Calculated properties

| Compound | Symmetry | Functional | Remark | Result |
|---|---|---|---|---|
| TaWS2Se2 | P3m1 | vdW-DF-cx | - | calculated band-gap energy 0.00 eV |
| NbS₄Se₄W₃ | P3m1, No. 156 | PBEsol | doubtful | average DOS within approximately ±0.4 eV of the Fermi level 0.209 states/eV per atom |